crystal & case & theory & remark & Franck–Condon level for +2 → +1 above the valence band top of 4H-SiC [eV] & Franck-Condon relaxation energy in charge state +1 after the vertical transition from +2 [eV] & ΔQ = (Σ m$_{i}$ ΔR_i²)^½ between charge states +2 and +1 [amu^½ Å] \\
\hline
oxygen vacancy near the interface between nitrided SiO$_{2}$ and the polar faces of 4H-SiC & 5.4 Å into the amorphous SiO2 from interface 2, the C face, (000-1), of 4H-SiC against nitrided SiO2, at a site bonded to 2 Si & HSE06 & one site in one model; a metastable level; a lower state of another sort isn't counted; not converged with the cell's size; this method missed its lab check & 3.51 & 2.50 & 3.9 \\